First-principles data

[harmonic transition-state theory on optB88-vdW//rev-vdW-DF2] splitting of adsorbed CH2 into adsorbed CH and one hydrogen adatom on the silicon-terminated (210) face of HfSi (axis lengths b < c < a) (remark: the same calculation in rev-vdW-DF2 missed its lab check on barriers): decadic logarithm of the forward rate coefficient in s⁻¹ at 200 °C = 3.5, decadic logarithm of the forward rate coefficient in s⁻¹ at 300 °C = 5.2, decadic logarithm of the forward rate coefficient in s⁻¹ at 400 °C = 6.4, common logarithm of the rate constant of the back reaction in s⁻¹ per site, at 300 °C and unit coverages = 6.6
[harmonic transition-state theory on RPBE//rev-vdW-DF2] decomposition of HCOOH* to COOH* + H* over Ir(211) in the presence of coadsorbed cyclopentadienyl (Cp) at 1.6 nm⁻², 1.82 nm² surface supercell: decadic logarithm of the forward rate coefficient in s⁻¹ at 200 °C = 10.8, decadic logarithm of the forward rate coefficient in s⁻¹ at 300 °C = 11.1, decadic logarithm of the forward rate coefficient in s⁻¹ at 400 °C = 11.3, common logarithm of the rate constant of the back reaction in s⁻¹ per site, at 300 °C and unit coverages = 0.7
[harmonic transition-state theory on rev-vdW-DF2] the reaction Rh(C2H4)2(acac)* → Rh(CH3C(O)CHC(CH2)O)(C2H4)2* + H* on Rh(111) precovered with 15.9 Si per nm², 1.57 nm² cell, acac: acetylacetonate (remark: this method missed its lab check on clean surfaces' barriers): decadic logarithm of the forward rate coefficient in s⁻¹ at 200 °C = -5.1, decadic logarithm of the forward rate coefficient in s⁻¹ at 300 °C = -2.1, decadic logarithm of the forward rate coefficient in s⁻¹ at 400 °C = 0.1, common logarithm of the rate constant of the back reaction in s⁻¹ per site, at 300 °C and unit coverages = -9.0, log10 of the reactive sticking probability at 300 °C = -12.1
[harmonic transition-state theory on RPBE//rev-vdW-DF2] reaction Ru(Me-amd)2(CO)2* → Ru(CH3NC(CH3)NCH2)(Me-amd)(CO)2* + H* on Ru(10-15) precovered with 11.8 H per nm², 1.69 nm² cell, Me-amd: N,N'-dimethylacetamidinate (remark: an adsorbed state may be short-lived; may be too fast, as any rise to the separated fragments isn't counted): decadic logarithm of the forward rate coefficient in s⁻¹ at 200 °C = 4.8, decadic logarithm of the forward rate coefficient in s⁻¹ at 300 °C = 6.4, decadic logarithm of the forward rate coefficient in s⁻¹ at 400 °C = 7.5
[harmonic transition-state theory on r²SCAN+rVV10//rev-vdW-DF2] reaction TaCpN* → Ta(Cp)* + N* on N-terminated ε-TaN(10-11) (remark: the same calculation in rev-vdW-DF2 missed its lab check on barriers; the saddle has no imaginary mode on a rigid slab): decadic logarithm of the forward rate coefficient in s⁻¹ at 200 °C = 1.4, decadic logarithm of the forward rate coefficient in s⁻¹ at 300 °C = 3.4, decadic logarithm of the forward rate coefficient in s⁻¹ at 400 °C = 4.8, common logarithm of the rate constant of the back reaction in s⁻¹ per site, at 300 °C and unit coverages = 9.3
[harmonic transition-state theory on rev-vdW-DF2] bond-breaking step Ti(C6H6)2* → Ti(C6H6)* + C6H6* on C54-TiSi2(131) (a < b < c) terminated in Si/Ti (remark: this method missed its lab check on barriers; the saddle is mainly another motion than the bond's breaking): decadic logarithm of the forward rate coefficient in s⁻¹ at 200 °C = 6.2, decadic logarithm of the forward rate coefficient in s⁻¹ at 300 °C = 7.1, decadic logarithm of the forward rate coefficient in s⁻¹ at 400 °C = 7.8, common logarithm of the rate constant of the back reaction in s⁻¹ per site, at 300 °C and unit coverages = -9.2, log10 of the reactive sticking probability at 300 °C = 0.0
[harmonic transition-state theory on rev-vdW-DF2] the reaction Al(CH3)3* + NiCl2* → Al(CH3)3Cl* + NiCl* on Al-terminated Ni2Al3(10-11) (remark: this method missed its lab check on barriers; further bonds break past the saddle): base-10 logarithm of the per-site forward rate constant in s⁻¹ at 200 °C and unit coverages = 4.8, base-10 logarithm of the per-site forward rate constant in s⁻¹ at 300 °C and unit coverages = 6.1, base-10 logarithm of the per-site forward rate constant in s⁻¹ at 400 °C and unit coverages = 6.9, common logarithm of the rate constant of the back reaction in s⁻¹ per site, at 300 °C and unit coverages = 6.8
[harmonic transition-state theory on rev-vdW-DF2] reaction Si3H8* → SiH3SiH2* + SiH3* on Si-terminated IrSi(011) (axes b < a < c) precovered with 4.4 PF3 per nm², 1.57 nm² surface supercell (remark: this method missed its lab check on clean surfaces' barriers; further bonds break past the saddle): decadic logarithm of the forward rate coefficient in s⁻¹ at 200 °C = -8.2, decadic logarithm of the forward rate coefficient in s⁻¹ at 300 °C = -5.0, decadic logarithm of the forward rate coefficient in s⁻¹ at 400 °C = -2.8, log10 of the reactive sticking coefficient at 300 °C, neglecting site blocking by the layer = -18.6
[harmonic transition-state theory on optB88-vdW//rev-vdW-DF2] COOH* → CO* + OH* on Hf/N-terminated HfN(100) (remark: the same calculation in rev-vdW-DF2 missed its lab check on barriers): decadic logarithm of the forward rate coefficient in s⁻¹ at 200 °C = 8.7, decadic logarithm of the forward rate coefficient in s⁻¹ at 300 °C = 9.4, decadic logarithm of the forward rate coefficient in s⁻¹ at 400 °C = 9.9, common logarithm of the rate constant of the back reaction in s⁻¹ per site, at 300 °C and unit coverages = 0.0
[harmonic transition-state theory on r²SCAN+rVV10//rev-vdW-DF2] Co(CO)3(NO)* → Co(CO)3* + NO* on the (110) face of CoAl, Al/Co-terminated, with 3.3 C2H5 nm⁻² preadsorbed, 0.91 nm² surface supercell (remark: the same calculation in rev-vdW-DF2 missed its lab check on clean surfaces' barriers; the energy of spin polarization is rev-vdW-DF2's; the barrier may be too high, as the path starts above the reactants' lowest state; the program warned about an electronic state; the slab's lower magnetic state isn't used; may be too fast, as any rise to the separated fragments isn't counted): decadic logarithm of the forward rate coefficient in s⁻¹ at 200 °C = 1.3, decadic logarithm of the forward rate coefficient in s⁻¹ at 300 °C = 3.4, decadic logarithm of the forward rate coefficient in s⁻¹ at 400 °C = 4.9
[harmonic transition-state theory on r²SCAN+rVV10//rev-vdW-DF2] the reaction cyclo[C(CH3)CH2CH2CH2CH2]* → cyclo[C(CH3)CH2CH2CH2CH]* + H* on Al-terminated D023-ZrAl3(110) (remark: the same calculation in rev-vdW-DF2 missed its lab check on barriers): decadic logarithm of the forward rate coefficient in s⁻¹ at 200 °C = 3.1, decadic logarithm of the forward rate coefficient in s⁻¹ at 300 °C = 4.8, decadic logarithm of the forward rate coefficient in s⁻¹ at 400 °C = 6.1, common logarithm of the rate constant of the back reaction in s⁻¹ per site, at 300 °C and unit coverages = 4.9
[harmonic transition-state theory on optB88-vdW//rev-vdW-DF2] Cu(dmap)2* → Cu(CH3N(CH3)CH2C(CH3)O)(dmap)* + H*, θ-CuAl2(001) (Al-terminated), 2.7 C2H5 nm⁻² precoverage, 1.83 nm² cell, dmap: 1-dimethylamino-2-propoxide (remark: the same calculation in rev-vdW-DF2 missed its lab check on clean surfaces' barriers; the surface itself rearranges; an adsorbed state may be short-lived; may be too fast, as any rise to the separated fragments isn't counted; further bonds break past the saddle): decadic logarithm of the forward rate coefficient in s⁻¹ at 200 °C = -0.9, decadic logarithm of the forward rate coefficient in s⁻¹ at 300 °C = 1.7, decadic logarithm of the forward rate coefficient in s⁻¹ at 400 °C = 3.5
[harmonic transition-state theory on rev-vdW-DF2] reaction Ni(dmap)2* → Ni(dmap)* + dmap* on Al-terminated NiAl(100), dmap: 1-dimethylamino-2-propoxide (remark: this method missed its lab check on barriers; a bond is so stretched that an adsorbate may be little more than its pieces): decadic logarithm of the forward rate coefficient in s⁻¹ at 200 °C = 11.1, decadic logarithm of the forward rate coefficient in s⁻¹ at 300 °C = 11.4, decadic logarithm of the forward rate coefficient in s⁻¹ at 400 °C = 11.6
[harmonic transition-state theory on optB88-vdW//rev-vdW-DF2] reaction Co(tmeda)Cl2* → CoCl2* + tmeda* on Si-terminated CoSi2(111), tmeda: tetramethylethylenediamine (remark: the same calculation in rev-vdW-DF2 missed its lab check on barriers): decadic logarithm of the forward rate coefficient in s⁻¹ at 200 °C = 7.0, decadic logarithm of the forward rate coefficient in s⁻¹ at 300 °C = 8.1, decadic logarithm of the forward rate coefficient in s⁻¹ at 400 °C = 8.9
[harmonic transition-state theory on r²SCAN+rVV10//rev-vdW-DF2] dissociation of adsorbed WOF4 into adsorbed WOF3 and F on Cl-covered, Si-terminated tetragonal WSi2(112) (6.4 Cl nm⁻²), 1.24 nm² surface supercell (remark: the same calculation in rev-vdW-DF2 missed its lab check on clean surfaces' barriers; the surface itself rearranges; the layer has a lower arrangement that the search missed; may include a further rebuilding of the surface; may be too fast, as any rise to the separated fragments isn't counted): decadic logarithm of the forward rate coefficient in s⁻¹ at 200 °C = 3.8, decadic logarithm of the forward rate coefficient in s⁻¹ at 300 °C = 5.3, decadic logarithm of the forward rate coefficient in s⁻¹ at 400 °C = 6.3
[harmonic transition-state theory on RPBE//rev-vdW-DF2] reaction CoCp(CO)2* → Co(cyclo[CCHCHCHCH])(CO)2* + H* on Co/Si-terminated CoSi(100) precovered with 14.1 Si per nm², 1.56 nm² surface supercell (remark: the surface itself rearranges; the barrier may be too high, as the path starts above the reactants' lowest state; may be too fast, as any rise to the separated fragments isn't counted; the reactant is unbound in this method, so this means little): decadic logarithm of the forward rate coefficient in s⁻¹ at 200 °C = 5.4, decadic logarithm of the forward rate coefficient in s⁻¹ at 300 °C = 7.0, decadic logarithm of the forward rate coefficient in s⁻¹ at 400 °C = 8.1
[harmonic transition-state theory on optB88-vdW//rev-vdW-DF2] the reaction CH3CCHC* → CH2CCHC* + H* on Sc/Si-terminated ScSi(010) (axes c < a < b) (remark: the same calculation in rev-vdW-DF2 missed its lab check on barriers): decadic logarithm of the forward rate coefficient in s⁻¹ at 200 °C = 1.9, decadic logarithm of the forward rate coefficient in s⁻¹ at 300 °C = 3.7, decadic logarithm of the forward rate coefficient in s⁻¹ at 400 °C = 5.1, common logarithm of the rate constant of the back reaction in s⁻¹ per site, at 300 °C and unit coverages = 6.5
[harmonic transition-state theory on rev-vdW-DF2] CHCHCH(a) → C2H2(a) + CH(a) on the platinum (111) surface (remark: this method missed its lab check on barriers): decadic logarithm of the forward rate coefficient in s⁻¹ at 200 °C = 2.3, decadic logarithm of the forward rate coefficient in s⁻¹ at 300 °C = 4.3, decadic logarithm of the forward rate coefficient in s⁻¹ at 400 °C = 5.6, common logarithm of the rate constant of the back reaction in s⁻¹ per site, at 300 °C and unit coverages = -0.2
[harmonic transition-state theory on RPBE//rev-vdW-DF2] elementary step CHCHCH* → C2H2* + CH* over (Ni,Si)-terminated NiSi(010) indexed with b < a < c (remark: the barrier may be too low, as DFT didn't follow the whole path): decadic logarithm of the forward rate coefficient in s⁻¹ at 200 °C = 3.2, decadic logarithm of the forward rate coefficient in s⁻¹ at 300 °C = 4.9, decadic logarithm of the forward rate coefficient in s⁻¹ at 400 °C = 6.1, common logarithm of the rate constant of the back reaction in s⁻¹ per site, at 300 °C and unit coverages = 3.2
[harmonic transition-state theory on rev-vdW-DF2] reaction SiH3CH3* → CH3* + SiH3* on Si-terminated tetragonal MoSi2(112) precovered with 16.9 F per nm², 1.24 nm² surface supercell (remark: this method missed its lab check on clean surfaces' barriers; the surface itself rearranges; the layer has a lower arrangement that the search missed; the layer rearranges into a higher form than its reference, and a lower one may exist; may include a further rebuilding of the surface): decadic logarithm of the forward rate coefficient in s⁻¹ at 200 °C = -26.9, decadic logarithm of the forward rate coefficient in s⁻¹ at 300 °C = -20.4, decadic logarithm of the forward rate coefficient in s⁻¹ at 400 °C = -15.8
[harmonic transition-state theory on RPBE//rev-vdW-DF2] the reaction Si3H8* → SiH3SiH2* + SiH3* on Si-terminated PtSi(011) (axes b < a < c) precovered with 6.3 Cl per nm², 1.58 nm² cell (remark: the reactant is unbound in this method, so this means little): decadic logarithm of the forward rate coefficient in s⁻¹ at 200 °C = -18.6, decadic logarithm of the forward rate coefficient in s⁻¹ at 300 °C = -13.4, decadic logarithm of the forward rate coefficient in s⁻¹ at 400 °C = -9.7
[harmonic transition-state theory on rev-vdW-DF2] dissociation of adsorbed SiH2Cl2 into adsorbed SiHCl2 and H on the I-covered, Si-terminated NbSi2(10-12) surface (5.2 I nm⁻²), 1.53 nm² surface supercell (remark: this method missed its lab check on clean surfaces' barriers; the surface itself rearranges; the layer rearranges into a higher form than its reference, and a lower one may exist; the barrier may be far too high, as the top wasn't joined to the reactant; no saddle, as the path falls straight to the products): decadic logarithm of the forward rate coefficient in s⁻¹ at 200 °C = 7.6, decadic logarithm of the forward rate coefficient in s⁻¹ at 300 °C = 8.2, decadic logarithm of the forward rate coefficient in s⁻¹ at 400 °C = 8.7
[harmonic transition-state theory on rev-vdW-DF2] dissociation of adsorbed TiCl4 into TiCl3* and Cl* on Al-terminated Al3Ti(110) bearing 7.1 CH3 per nm², 1.4 nm² surface supercell (remark: this method missed its lab check on clean surfaces' barriers; the layer has a lower arrangement that the search missed; the surface itself rearranges; the layer rearranges into a higher form than its reference, and a lower one may exist; the search may have missed a lower arrangement of the layer; the layer is metastable; getting through the layer probably has a higher barrier; only an estimate, as no saddle converged; may be too fast, as any rise to the separated fragments isn't counted): decadic logarithm of the forward rate coefficient in s⁻¹ at 200 °C = 8.3, decadic logarithm of the forward rate coefficient in s⁻¹ at 300 °C = 8.7, decadic logarithm of the forward rate coefficient in s⁻¹ at 400 °C = 8.9, log10 of the reactive sticking coefficient at 300 °C, neglecting site blocking by the layer = -4.5
[harmonic transition-state theory on rev-vdW-DF2] the reaction AlHF2* → AlF2* + H* on Al/Ru-terminated RuAl(110) (remark: this method missed its lab check on barriers): decadic logarithm of the forward rate coefficient in s⁻¹ at 200 °C = 11.7, decadic logarithm of the forward rate coefficient in s⁻¹ at 300 °C = 12.0, decadic logarithm of the forward rate coefficient in s⁻¹ at 400 °C = 12.2, log10 of the reactive sticking probability at 300 °C = 0.0